Simulation summary

- bare Mo(110) versus amorphous Si3N4 with 4.3 NH2 and 4.3 NH per nm², initial uptake of tetrakis(dimethylamido)molybdenum after the inhibitor bis(dimethylamino)dimethylsilane (100 Pa; a layer with a one-molecule gap in each cell wherever it stays), precursor at 10 Pa: transition-state theory on optB88-vdW//r²SCAN+rVV10 (no better than guessing on published processes) (remark: r2SCAN+rVV10 missed its lab check on sticking probabilities; first steps on ideal surfaces, not a film's selectivity; one patch of a glass that a learned potential made; the reference surface relaxed to a lower form; the slab has a lower form; this approach missed its lab check on selectivity; uptake on Mo(110) is rough) log10 of the ratio of the uptake rate on Mo(110) to that on Si3N4 at 150 °C 3.6